DFT-PBEsol predicts that NaSbF₆ (space group Fm3̄m, #225) (uniaxial [111] strain of +1.5%) has a total energy per atom referenced to zero strain of -0.031 meV/atom and a uniaxial stress (tension positive) of 0.096 GPa.
DFT (LDA) predicts that KLiTe (space group P4/nmm, #129) (uniaxial [001] strain of +2%) has a total energy per atom referenced to zero strain of 0.830 meV/atom and a uniaxial stress (tension positive) of 0.504 GPa.
PBEsol+D3 gives MgZnO₂ (space group P3m1, #156) (uniaxial [0001] strain of +4.5%) a total energy per atom referenced to zero strain of 6.387 meV/atom and a uniaxial stress (tension positive) of 4.524 GPa.
PET-OMAD-S (machine-learned potential) gives GeC (space group R3̄m, #166) (uniaxial [0001] strain of +2.4%) a total energy per atom referenced to zero strain of 10.03 meV/atom and a uniaxial stress (tension positive) of 9.550 GPa.
MACE-MPA-0 (machine-learned potential) gives rock salt LaP (space group Fm3̄m, #225) (uniaxial [001] strain of -1.5%) a total energy per atom referenced to zero strain of 2.895 meV/atom and a uniaxial stress (tension positive) of -2.272 GPa.
MACE-MPA-0 (machine-learned potential) gives alpha′-Ag₃In ((001) in-plane biaxial strain of -1%) a total energy per atom referenced to zero strain of 0.693 meV/atom and a mean in-plane stress σ_∥ (positive = tensile) of -0.605 GPa.
PBE+D3(BJ) predicts that CdZnS₂ (space group P4̄m2, #115) ((001) in-plane biaxial strain of -1.2%) has a total energy per atom referenced to zero strain of 1.284 meV/atom and a mean in-plane stress σ_∥ (positive = tensile) of -0.725 GPa.
DFT (LDA) gives body-centered cubic Rb ((001) in-plane biaxial strain of -0.8%) (remark: doubtful: the k-mesh, or the interpolation on it, may be too coarse) a total energy per atom referenced to zero strain of -0.423 meV/atom and a mean in-plane stress σ_∥ (positive = tensile) of 0.044 GPa.
PET-OMAD-S (machine-learned potential) predicts that zinc-blende GaP (space group F-43m) (+1.6% biaxial strain in the (001) plane, other dimensions held) has a total energy per atom referenced to zero strain of 5.456 meV/atom and a mean in-plane stress σ_∥ (positive = tensile) of 2.638 GPa.
PET-MAD-S 1.6 (machine-learned potential) predicts that AuIn₂ (space group Fm3̄m, #225) (uniaxial [110] strain of -2%) has a total energy per atom referenced to zero strain of 1.368 meV/atom and a uniaxial stress (tension positive) of -0.875 GPa.
r2SCAN+rVV10 predicts that rock salt CaSe (space group Fm3̄m, #225) ((001) in-plane biaxial strain of +2%) has a total energy per atom referenced to zero strain of 7.957 meV/atom and a mean in-plane stress σ_∥ (positive = tensile) of 2.403 GPa.
MEAM (force field) gives wurtzite AlN (space group P6₃mc, #186) (-2.25% (0001) biaxial strain, out-of-plane dimension fixed) a total energy per atom referenced to zero strain of 18.67 meV/atom and a mean in-plane stress σ_∥ (positive = tensile) of -13.47 GPa.
PET-MAD-S 1.6 (machine-learned potential) gives fcc Ir (+3% (001) biaxial strain, out-of-plane dimension fixed) a total energy per atom referenced to zero strain of 49.38 meV/atom and a mean in-plane stress σ_∥ (positive = tensile) of 17.68 GPa.
DFT-PBE predicts that InAlP₂ (space group P4̄m2, #115) (uniaxial [100] strain of -2.4%) has a total energy per atom referenced to zero strain of 4.501 meV/atom and a uniaxial stress (tension positive) of -2.571 GPa.
DFT-r2SCAN gives ScInN₂ (space group P4/mmm, #123) (+3.6% shear, axes [001] and [110]) a total energy per atom referenced to zero strain of 6.955 meV/atom and a shear stress τ of 5.078 GPa.
PET-OMat-S (machine-learned potential) gives hcp Y (space group P63/mmc) (+1% biaxial strain in the (0001) plane) a total energy per atom referenced to zero strain of 1.287 meV/atom and a mean in-plane stress σ_∥ (positive = tensile) of 0.634 GPa.